Calculated properties

[LDA] Co2Al3Si (Fd-3m), Fe replacing Co, site fraction 1/8 (remark: doubtful: it includes the strain energy of another functional's geometry): substitution energy = 0.1 eV
[LDA] Sn2As2Se5 (P-3m1), S substituting for Se (next to 3 As), 1 in 20 (remark: doubtful: it includes the strain energy of another functional's geometry): substitution energy = 0.1 eV
[PBEsol] Sc4P3Te (P63/mmc), S substituting for P (site 1 of 2), 1 in 18: substitution energy = -1.1 eV
[PET-OMat-S (machine-learned potential)] Mg2AgInTe4 (I-42m), Si replacing In, site fraction 1/4: substitution energy = 1.6 eV